{"formula": "orthorhombic CaAuGe2", "sg": "Cmcm", "case": "keeping the SrAuGe2 lattice", "xc": "DFT-LDA", "average DOS within approximately ±0.2 eV of the Fermi level [states/eV per atom]": 0.368}
{"formula": "CaSc2FeSe6", "sg": "R-3", "xc": "DFT (PBEsol)", "average DOS within approximately ±0.2 eV of the Fermi level [states/eV per atom]": 0.583, "spin polarization ratio near the Fermi energy [%]": -67.09, "largest atomic spin magnetic moment [Bohr magnetons]": 1.447}
{"formula": "tetragonal GdAgOSe", "sg": "P4/nmm", "xc": "rMS-RPBEl", "theoretical band gap [eV]": 1.30}
{"formula": "tetragonal Cu2HgSiS4", "sg": "I-42m", "xc": "r2SCAN+D3(BJ)", "electron effective mass m* [m0]": 0.19}
{"formula": "orthorhombic Nb2CrSi6", "sg": "C222", "xc": "DFT (r2SCAN)", "average DOS within approximately ±0.2 eV of the Fermi level [states/eV per atom]": 0.374}
{"formula": "triclinic Cd2HgSnTe4", "sg": "P1", "xc": "PET-OMat-S (machine-learned potential)", "polycrystalline shear modulus in the Voigt-Reuss-Hill approximation [GPa]": 10.87, "Young's modulus E in the Hill approximation [GPa]": 27.79, "Hill-averaged Poisson ratio": 0.278, "polycrystalline longitudinal elastic wave velocity v_l [km/s]": 2.391, "transverse sound velocity v_t of the polycrystalline aggregate [km/s]": 1.326, "θ_D^el [K]": 133.9}
{"formula": "monoclinic Sn3HfSSe7", "sg": "Cm", "xc": "GW (G0W0@r2SCAN)", "theoretical min. direct gap [eV]": 1.112}
{"formula": "hexagonal ZrPdGa", "sg": "P63/mmc", "xc": "hybrid DFT (HSE06)", "remark": "without LO-TO splitting", "top zone-centre optical mode [cm⁻¹]": 256}
{"formula": "triclinic Ag2Mo2O7", "sg": "P-1", "xc": "DFT (r2SCAN)", "θ_D^el [K]": 258.1}
{"formula": "monoclinic Cr2Ta2C3", "sg": "C2/m", "xc": "HSE03", "average volume per atom [A^3/atom]": 10.7}
{"formula": "cubic Cs3AsS4", "sg": "I-43m", "xc": "v2-sregTM", "electron effective mass m* [m0]": 0.57}
{"formula": "trigonal RbCrTeO6", "sg": "P312", "case": "15 GPa", "xc": "hybrid DFT (HSE06)", "magnetization M [μB per atom]": 0.11}
{"formula": "InCu2Sb", "sg": "P4/mmm", "xc": "DFT-LDA", "remark": "doubtful: the cell is unstable against strain in DFT", "C11 [GPa]": 105.4, "C12 [GPa]": 124.2, "C13 [GPa]": 52.04, "C33 [GPa]": 181.0, "C44 [GPa]": -7.76}
{"formula": "tetragonal MgIn2SiN4", "sg": "I-42m", "case": "+0.8% equibiaxial strain in (001)", "xc": "DFT (PBEsol)", "electron effective mass m* [m0]": 0.18}
{"formula": "cubic Ta3Os", "sg": "Pm-3n", "case": "+1.5% uniaxial deformation along [110]", "xc": "DFT (PBEsol)", "theoretical band gap [eV]": 0.00}
{"formula": "hexagonal NbCo2", "sg": "P63/mmc", "xc": "DFT (r2SCAN)", "average DOS within approximately ±0.4 eV of the Fermi level [states/eV per atom]": 1.138, "spin polarization ratio near the Fermi energy [%]": -20.16, "largest atomic spin magnetic moment [Bohr magnetons]": 1.811}
{"formula": "trigonal SrHfTeO6", "sg": "P312", "xc": "SevenNet-l3i5 (machine-learned potential)", "remark": "without LO-TO splitting", "top zone-centre optical mode [cm⁻¹]": 661}
{"formula": "orthorhombic Fe5PtNi6", "sg": "Immm", "xc": "EAM (force field)", "bulk modulus B [GPa]": 158}
{"formula": "trigonal Ti3S4Te2", "sg": "P-3m1", "case": "ε_biax = -2.25% in the (0001) plane, all other strains zero", "xc": "rev-vdW-DF2", "average DOS within approximately ±0.2 eV of the Fermi level [states/eV per atom]": 0.428, "E(ε) − E(0) [meV/atom]": 11.37, "mean in-plane normal stress in the tension-positive convention [GPa]": -3.597}
{"formula": "InGaAl4Se6", "sg": "Cm", "xc": "BLYP+D3", "reciprocal of the direction-averaged inverse hole effective mass [m0]": 1.286}
{"formula": "HfVSnS6", "sg": "P3m1", "case": "no spin", "xc": "DFT-LDA", "remark": "doubtful: it includes the strain energy of another functional's geometry", "ΔE with respect to the FM-initialized state [meV per V atom]": 95.14}
{"formula": "orthorhombic Mn3PtPdNi7", "sg": "Pmmm", "case": "3 GPa", "xc": "DFT (PBEsol)", "average volume per atom [A^3/atom]": 11.5}
{"formula": "tetragonal CmSe2", "sg": "P4/nmm", "xc": "DFT-LDA", "magnetization M [μB per atom]": 2.30}
{"formula": "Sr2Ca2AsBiO", "sg": "I4mm", "case": "+3% biaxial strain in the (110) plane, other dimensions held", "xc": "DFT (r2SCAN)", "median energy of optical excitations [eV]": 3.924, "E(ε) − E(0) [meV/atom]": 16.25, "mean in-plane normal stress in the tension-positive convention [GPa]": 3.099}